Calculated properties

Calculations on cubic PdGeS [P2<sub>1</sub>3] with r²SCAN+rVV10 yield an E<sub>f</sub> of -0.49 eV atom⁻¹.
With r2SCAN, we obtain for orthorhombic TiCr<sub>2</sub>SiB<sub>4</sub> [Pmmm] a calculated bandgap of 0.00 eV.
With r²SCAN+rVV10, we obtain for rhombohedral Ca<sub>4</sub>PbTe<sub>5</sub> [R-3m] a bulk elastic modulus of 42 GPa.
Calculations on Hg3Te2S [Imm2] with r²SCAN+rVV10 yield a bulk elastic modulus of 48 GPa.
Calculations on tetragonal MnCo<sub>3</sub> [P4/mmm] with r2SCAN yield a volume per atom of 11.5 Å³/atom.
Calculations on Ga2Al5P5S3 [Cmc21] with r²SCANh yield a calculated bandgap of 2.97 eV.
Calculations on orthorhombic BaZnSiS<sub>4</sub> [Ama2] with r²SCAN+rVV10 yield a crystal density of 3.46 g cm⁻³, an energy relative to the most stable decomposition products of 10 meV atom⁻¹ and an energy of cohesion of 4.40 eV atom⁻¹.
With HSE06, we obtain for triclinic B4CuLi6O10 [P-1, No. 2] a MFP below which phonons contribute 50% of κ<sub>lat</sub> at 300 K (HSE06, BTE) of 14.1 nm and a relative weight of the four-phonon channel in the scattering of phonons that carry heat, from HSE06-based Boltzmann transport at 300 K of 23.8 %.
With r2SCAN, we obtain for Cd3Ga2As2Se2S [Pmn21] a G of 25 GPa and a Young modulus of 65 GPa.
With PBEsol, we obtain for the (103) surface plane of tetragonal TiTa<sub>2</sub>Re<sub>2</sub> [I4/mmm] a surface energy σ of 3.38 J/m².
With r²SCAN+U, with HSE06's ε∞, we obtain for triclinic Cr<sub>4</sub>Ti<sub>5</sub>GeO<sub>18</sub> [P1] a highest zone-centre vibrational frequency including the LO shift of 865 cm⁻¹ and a static birefringence of 1.53.
Calculations on orthorhombic Cs<sub>2</sub>GeCl<sub>2</sub>F<sub>2</sub> [Fmm2] with r²SCAN+rVV10 yield a volume per atom of 28.0 Å³/atom.
With HSE06, we obtain for monoclinic K<sub>5</sub>(O<sub>2</sub>)Br<sub>3</sub> [C2/m] a calculated minimum direct energy gap of 3.41 eV.
Calculations on CaB2O4 [Pbcn] with an optimally tuned hybrid (PBE-based) yield a min. direct gap minus E<sub>g</sub> (optimally tuned hybrid DFT) of 0.12 eV, a tuned fraction of short-range exact exchange of 36.6 % and a Wannier function spread (tuning orbital) of 1.01 Å².
Calculations on Sr2SiO4 [Pna21] with HSE06 yield a calculated bandgap of 6.22 eV.
Calculations on Ti3WC4 [P63/mmc] (spin-orbit: if heavy) with the bands' velocities (r²SCAN, with PBEsol's spin-orbit correction) yield a plasma energy ħω_p calculated with r2SCAN, including any SOC shift of 1.71 eV.
With r²SCAN+rVV10, we obtain for tetragonal CdGa<sub>6</sub>As<sub>4</sub>Se<sub>4</sub> [P-42m] a G of 31 GPa and a Young modulus of 77 GPa.
Calculations on triclinic Pb<sub>6</sub>Bi<sub>4</sub>SnTe<sub>11</sub>Se<sub>2</sub> [P-1] (temperature: 600, bands: hse06, doping: 19) with Boltzmann transport at a constant relaxation time (r²SCAN's bands fitted to HSE06's, with spin-orbit coupling) yield a CRTA Seebeck coefficient α at 600 K for 10¹⁹ cm⁻³ electron doping of -336 μV K⁻¹, a transport effective mass at an electron density of 10¹⁹ cm⁻³ and 600 K of 0.26 mₑ, a N<sub>v</sub>*K* (n-type, 10¹⁹ cm⁻³, 600 K) of 4.5, a (S²σ)_max for electron doping (CRTA, τ = 10 fs, T = 600 K) of 26.5 μW/(cm K²), a best-axis power factor S²σ at optimal electron doping at 600 K for a relaxation time of 10 fs of 30.8 μW/(cm K²) and an n-type power factor anisotropy at 600 K (best-axis peak over worst-axis value at the same doping) of 1.3.
Calculations on TaNi4H4 [I4/m] with PBEsol yield a volume per atom of 7.5 Å³/atom.
Calculations on orthorhombic Ba<sub>3</sub>GaN<sub>3</sub> [Pnma] (temperature: 300) with Boltzmann equation in PET-MAD, on a structure that the potential relaxed and DFT didn't yield a fractional contribution of the wave-like channel to κ<sub>ph</sub> at T = 300 K from the BTE using a machine-learning potential (MLP) of 20.11 %, a 4ph share of the total scattering rate of heat-carrying phonons at 300 K (phonon BTE with an ML potential) of 7.9 %, a phonon mean free path at 50% cumulative lattice thermal conductivity at 300 K (BTE, machine-learning potential) of 17.3 nm, a phonon thermal conductivity along a at 300 K from the BTE with MLIP force constants of 1.22 W/mK, a MLIP-based phonon thermal conductivity in the b direction at 300 K from Boltzmann transport theory of 1.83 W/mK and a lattice thermal conductivity along the c axis at 300 K (BTE, MLIP) of 1.14 W/mK.
Calculations on orthorhombic Li<sub>2</sub>MgMn<sub>3</sub>GeAs<sub>2</sub> [Cmme] with r2SCAN yield a volume per atom of 17.4 Å³/atom.
Calculations on the (001) surface of TlYTe4 [P4/nbm] with r²SCAN+rVV10 yield a valence band maximum below the vacuum level of 3.46 eV.
Calculations on trigonal Mo<sub>2</sub>CF<sub>2</sub> [P-3m1] (temperature: 300) with r²SCAN+D4 (remark: without scattering by spins) yield a maximum directional lattice thermal conductivity at 300 K from the Boltzmann transport equation with r2SCAN of 14.52 W/mK, a lattice contribution to the thermal conductivity at 300 K (directional average, single isotope per element, r2SCAN + BTE) of 10.86 W/mK, a κ<sub>L</sub> along a at 300 K (BTE, r2SCAN) of 14.52 W/mK, a κ<sub>L</sub> along b at 300 K (r2SCAN, phonon BTE) of 14.52 W/mK and a c-axis lattice thermal conductivity at 300 K from the Boltzmann transport equation with r2SCAN of 2.90 W/mK.
Calculations on tetragonal ScSbTe [P4/nmm] (spin-orbit: if heavy) with the Boltzmann equation for a metal (r²SCAN, scaled by Ziman's formula, with PBEsol's spin-orbit correction) yield a phonon contribution to the resistivity at 77 K from Ziman's formula with the r2SCAN functional and any spin-orbit coupling (SOC) correction of 4.83 μΩ-cm.